Simulation summary

When the Hf(In)-O(i) associate in InGaZnO4 (No. 10) (Ga and Zn ordered in rows, charge +2, spin 1/2, on the In site with 6 O at a mean 2.19 Å, about Cs symmetry, nucleus: In with 6 O at 2.16 to 2.24 Å, 4.76 Å from the atom with the most spin) is calculated with r2SCAN on HSE06 geometries (remark: the isotropic part lacks core polarization), the Fermi contact hyperfine parameter a of ¹¹⁵In is -11.9 MHz and the anisotropic ¹¹⁵In hyperfine interaction constant b (A∥ = a + 2b) is 0.14 MHz.